Simulation summary

[TASK] interstitial H near the interface of Al2O3 on cation-terminated In0.5Ga0.5As(001), 0.6 Å into the amorphous Al2O3 from interface 1, the upper cation-terminated (001) face of In0.5Ga0.5As against Al2O3, bonded to 1 O at charge +1, bonded to 1 O at charge -1 (remark: one site in one model; one charge is only metastable; the H stays a proton, with its electrons on the stack's own atoms; not converged with the cell's size; the same calculation in HSE06 missed its lab check): transition level above valence band of In0.5Ga0.5As (+1/0) = 1.51 eV